r2SCAN predicts that a Ga atom (neighbours O at 1.83, 1.86, 1.87 and 1.87 Å; nearest metal Ga at 2.78 Å; 4.01 Å from the defect) at an O vacancy (charge +1; the missing O was bonded to 3 Ga; nearest metals Ga at 1.7 Å, Ga at 2.0 Å, Ga at 2.3 Å, Ga at 3.1 Å and Ga at 3.6 Å) in amorphous form of Ga₂O₃ (remark: not checked against measurements; a learned potential made the glass; this method's Ga and In couplings were 30 to 70% too small in two measured radicals; the isotropic part lacks core polarization; this form is never the stable one in HSE06) has an isotropic ⁶⁹Ga hyperfine coupling of 101 MHz, a principal ⁶⁹Ga hyperfine value (smallest in size) of 98.0 MHz, a principal ⁶⁹Ga hyperfine value (middle in size) of 98.0 MHz and a principal ⁶⁹Ga hyperfine value (largest in size) of 106 MHz.
rev-vdW-DF2 gives the surface reaction COOH_ads → CO_ads + OH_ads over Mo(111) (remark: this method missed its lab check) an activation barrier from the adsorbed reactant of 0.19 eV.
ωB97M-V/SMD//B3LYP-D4 gives the wet-etch step in which aqueous H₃PO₄ breaks the Si-O bond of SiH₂(OH)-OSiH₃ (a cluster representing HSQ) (plus 3 explicit H2O, etchant conc. 1 M, proceeding associatively) (remark: this method missed its lab check; the change with temperature is unreliable) a Gibbs energy barrier at 80 °C (largest rise from the reactants or any minimum reached first) of 75.4 kJ/mol, a log10 of the Eyring rate per bond in s⁻¹ (80 °C, 1 mol/L of etchant) of 1.7, a Gibbs energy barrier at 160 °C (largest rise from the reactants or any minimum reached first) of 92.3 kJ/mol and a log10 of the Eyring rate per bond in s⁻¹ (160 °C, 1 mol/L of etchant) of 1.8.
rev-vdW-DF2//r²SCAN+rVV10 predicts that the reaction SiHCl3 → SiHCl2* + Cl* on OH-terminated amorphous Al₂O₃ (7.2 OH nm⁻²) (1.11 nm² supercell) (remark: r2SCAN+rVV10 missed its lab check on barriers; one patch of a glass that a learned potential made; other bonds change too; the slab has a lower form) has a transition-state energy (relative to the separated reactants) of -0.59 eV.
r2SCAN gives Mo migration by the vacancy mechanism in NiSi (Pnma) (on Ni's site, paired with a vacancy of Ni, axes b < a < c) (remark: not checked against measurements) a solute-vacancy binding energy (positive if they attract) of 0.13 eV.
transition-state theory on HSE06-D3(BJ)//r²SCAN+rVV10 gives the reaction GeH4(g) + Cl* → H* + GeH3Cl(g) (exchange with a surface group; the two bonds swap partners) at a surface Sn atom next to Ge on Cl-covered Ge(001)-2×1 (2.56 nm² cell) (remark: not checked against measurements) a log10 of the rate of crossing the barrier in s⁻¹ (from the gas at 1 Torr, per free site, 300 °C) of -7.3, a log10 of the rate of crossing the barrier in s⁻¹ (from the gas at 1 Torr, per free site, 400 °C) of -5.7, a log10 of the rate of crossing the barrier in s⁻¹ (from the gas at 1 Torr, per free site, 500 °C) of -4.6, a log10 of the rate constant of crossing the barrier in s⁻¹ (from the adsorbed state, 300 °C) of 0.8 and a log10 of the rate constant of crossing the barrier in s⁻¹ (from the adsorbed state, 400 °C) of 2.5.
RPBE//rev-vdW-DF2 predicts that the reaction cyclo[CCCH2CH2CCHCH2CH]* → cyclo[CCCH2CH2CCCH2CH]* + H* on Ru(0001) has an activation barrier from the adsorbed reactant of 0.32 eV.
r2SCAN gives an interstitial O2 molecule in amorphous In-Ga-Zn oxide (In:Ga:Zn = 2:1:2) (at a site beside a void where it rests at charge 0 as a triplet O2 molecule, with O bonded to In at 2.57 Å, and O bonded to no metal) (remark: a learned potential made the glass; not checked against measurements, and a related check on crystals missed; one site in one model) a transition level below conduction band (0/-2) of 0.32 eV, a transition level below conduction band (0/-1) of 0.57 eV and a transition level below conduction band (-1/-2) of 0.06 eV.
LDA gives the 4-formula-unit SrTiO₃ perovskite supercell with 1 La substituted for Sr and 1 Al for Ti (most stable configuration found, fully relaxed, P2 symmetry, pseudocubic a ≤ b ≤ c, clamped single-domain values at 0 K) (remark: the same calculation in r2SCAN+rVV10 missed its lab check; functionals disagree on whether it's polar; omits the quantum motion that keeps real SrTiO3 non-polar) a permittivity between fields of ±1 MV/cm (along b) of 115, a polarization induced by 1 MV/cm (along b) of 10.08 μC/cm² and an energy density stored at 1 MV/cm (along b) of 4.18 J/cm³.
r2SCAN gives interstitial H in a W(001)/orthorhombic Hf₀.₅Zr₀.₅O₂/W(001) stack (N = 7.5×10¹³ cm⁻², inside the electrode at 3.0 Å from interface 1) (remark: one site in one model; not checked against measurements) a formation energy at the electrode's Fermi level (against H2 molecules) of 0.60 eV.
HSE06 predicts that V_O + N near the interface of a-HfO₂ on a-InGa₃Zn₂O₈ (5.8 Å into the a-HfO₂ from interface 1) (remark: one site in one model; this method missed its lab check) has an isotropic N-14 hyperfine coupling of the atom with the most spin (charge state +2) of 23.0 MHz.
CCSD(T)//ωB97X-D3(BJ) predicts that the gas-phase ion-pair formation e⁻ + MoOS → MoO⁺ + S⁻ + e⁻ (remark: not checked against measurements; some of this molecule's thresholds have a large triples correction; a ground state's spin is unsure) has a thermochemical threshold energy at 0 K of 10.20 eV.
ωB97M-V//ωB97X-D3(BJ) predicts that the gas-phase dissociative ionization e⁻ + PGMEA → CH3OCH2C(CH3)OC(O)CH3⁺ + H + 2 e⁻ (parent molecule: 1-methoxy-2-propyl acetate) has a thermochemical threshold energy at 0 K of 10.27 eV.
RPBE gives dangling bond on a silicon atom with two Si and one O nearest neighbors, in the vicinity of the HfSiO₄/Si(001) interface (0.6 Å into the Si from interface 2, the lower (001) face of Si against HfSiO4, total charge 0, reaction: Si• + H2O → Si-OH + H) (remark: one path at one site in one model; the bonds that change differ from those named; the released atom ends up bonded, not free; not checked against measurements) an energy of the transition state relative to the neutral dangling bond alone and H2O in the gas of 0.79 eV.
r²SCAN+rVV10 gives a free-standing (10-10) film of 3 cation layers cut from wurtzite (P63mc) AlN (bare) (remark: not checked against measurements; it may have no barrier to the lower form; only metastable) a mean cation Bader charge in cation layer 1 (counted from the surface, mean of both faces) of 2.38 e and a mean cation Bader charge in cation layer 2 (counted from the surface, mean of both faces) of 2.41 e.
HSE06 (partly with r²SCAN force constants) + T-matrix and Boltzmann transport gives a Ba substitutional in cubic C (Fd-3m) (defect charge q = 0, n_def = 1 × 10^20 cm^-3, T = 300 K, RTA solution) (remark: the same calculation in r2SCAN missed its lab check; from a small supercell, whose images affect the defect strongly) a phonon frequency (below which 50% of the heat is carried) of 11 THz and a phonon mean free path (below which 50% of the heat is carried) of 120 nm.